Simulation summary

With PBE, we obtain for Y₂TiAlN₄ in P4̄2m (remark: doubtful: it includes the strain energy of another functional's geometry) an enthalpy of mixing ΔH_mix from the P4̄3m end members Y₃AlN₄ and Ti₃AlN₄ of 40.46 meV/atom.
Calculations on YTi2AlN4 in P-42m with PBE (remark: doubtful: it includes the strain energy of another functional's geometry) yield an enthalpy of mixing ΔH_mix from the P4̄3m end members Y₃AlN₄ and Ti₃AlN₄ of 62.33 meV/atom.